DFT results

Compound & Space group & Case & Functional & Result \\
\hline
CrPt$_5$ intermetallic & Cmmm & - & MACE-MPA-0 (machine-learned potential) & Voigt–Reuss–Hill shear modulus 86.87 GPa; E$_{Hill}$ 232.9 GPa; polycrystalline Poisson's ratio ν (Hill average) 0.341; v$_L$ (polycrystal) 4.380 km s⁻¹; isotropic aggregate V$_S$ 2.154 km s⁻¹; elastic Debye temperature θ$_D$ 290.8 K \\
PbAg$_2$GeS$_3$Se & P2$_1$ & - & PET-OMat-S (machine-learned potential) & Voigt–Reuss–Hill shear modulus 10.13 GPa; E$_{Hill}$ 27.03 GPa; polycrystalline Poisson's ratio ν (Hill average) 0.334; v$_L$ (polycrystal) 2.676 km s⁻¹; isotropic aggregate V$_S$ 1.337 km s⁻¹; elastic Debye temperature θ$_D$ 153.6 K \\
NiSi2 & Fm-3m & - & PET-OMat-S (machine-learned potential) & Voigt–Reuss–Hill shear modulus 39.22 GPa; E$_{Hill}$ 107.7 GPa; elastic stiffness c11 178.3 GPa; elastic stiffness c12 122.8 GPa; elastic stiffness c44 49.44 GPa; polycrystalline Poisson's ratio ν (Hill average) 0.373 \\
silver zinc gallium selenide (AgZnGaSe$_3$) & Cm & - & MACE-MPA-0 (machine-learned potential) & Voigt–Reuss–Hill shear modulus 17.98 GPa; E$_{Hill}$ 48.12 GPa; polycrystalline Poisson's ratio ν (Hill average) 0.338; v$_L$ (polycrystal) 3.732 km s⁻¹; isotropic aggregate V$_S$ 1.845 km s⁻¹; elastic Debye temperature θ$_D$ 210.5 K \\
In$_2$Al$_4$As$_5$P & P3m1 & - & SevenNet-l3i5 (machine-learned potential) & Voigt–Reuss–Hill shear modulus 28.77 GPa; E$_{Hill}$ 74.22 GPa; elastic stiffness c11 100.6 GPa; elastic stiffness c12 41.43 GPa; elastic stiffness c13 34.16 GPa; elastic stiffness c33 108.9 GPa \\
ordered ScZrSe$_{1.5}$S$_{1.5}$ & Pm & - & MACE-MPA-0 (machine-learned potential) & Voigt–Reuss–Hill shear modulus 33.06 GPa; E$_{Hill}$ 75.21 GPa; polycrystalline Poisson's ratio ν (Hill average) 0.137; v$_L$ (polycrystal) 4.248 km s⁻¹; isotropic aggregate V$_S$ 2.754 km s⁻¹; elastic Debye temperature θ$_D$ 316.0 K \\
antimony selenobromide (SbSeBr) & P6$_3$mc & on the lattice of SbSeCl & r2SCAN+D3(BJ) & Voigt–Reuss–Hill shear modulus 18.28 GPa; E$_{Hill}$ 47.53 GPa; elastic stiffness c11 69.14 GPa; elastic stiffness c12 32.79 GPa; elastic stiffness c13 26.05 GPa \\
Fe$_3$Cu$_2$Co$_2$ intermetallic & C2/m & - & MACE-MPA-0 (machine-learned potential) & Voigt–Reuss–Hill shear modulus 46.62 GPa; E$_{Hill}$ 126.8 GPa; polycrystalline Poisson's ratio ν (Hill average) 0.360; v$_L$ (polycrystal) 5.053 km s⁻¹; isotropic aggregate V$_S$ 2.361 km s⁻¹; elastic Debye temperature θ$_D$ 348.6 K \\
hafnium bismuth arsenide (Hf$_6$Bi$_2$As) & P-62m & on the lattice of Hf6Sb2As & PET-OMat-S (machine-learned potential) & Voigt–Reuss–Hill shear modulus 37.41 GPa; E$_{Hill}$ 102.4 GPa; elastic stiffness c11 175.7 GPa; elastic stiffness c12 109.9 GPa; elastic stiffness c13 117.5 GPa; elastic stiffness c33 135.6 GPa \\
barium tungstate (BaWO$_4$) & I4$_1$/amd & - & r2SCAN meta-GGA & Voigt–Reuss–Hill shear modulus 13.32 GPa; E$_{Hill}$ 37.11 GPa; elastic stiffness c11 104.7 GPa; elastic stiffness c12 20.71 GPa; elastic stiffness c13 35.67 GPa \\
ZrIr3Ge4 & Pm & - & MACE-MPA-0 (machine-learned potential) & Voigt–Reuss–Hill shear modulus 44.35 GPa; E$_{Hill}$ 121.1 GPa; polycrystalline Poisson's ratio ν (Hill average) 0.365; v$_L$ (polycrystal) 4.221 km s⁻¹; isotropic aggregate V$_S$ 1.946 km s⁻¹; elastic Debye temperature θ$_D$ 253.9 K \\
Ti$_4$CuAl intermetallic & P4/mmm & - & EAM (force field) & Voigt–Reuss–Hill shear modulus 24.97 GPa; E$_{Hill}$ 67.78 GPa; elastic stiffness c11 100.1 GPa; elastic stiffness c12 55.99 GPa; elastic stiffness c13 78.40 GPa; elastic stiffness c33 94.67 GPa \\